{"compound": "Pd4AuSn", "space_group": "C2/m", "method": "DFT-r2SCAN", "plasma frequency ωp [eV]": 5.75, "Fermi velocity vF (rms) [×10⁵ m/s]": 7.00, "ρλ [×10⁻¹⁶ Ω m²]": 10.8, "ωp,min [eV]": 5.05, "highest plasma frequency ωp in any direction [eV]": 6.08, "ρλ along the most favorable axis [×10⁻¹⁶ Ω m²]": 9.72}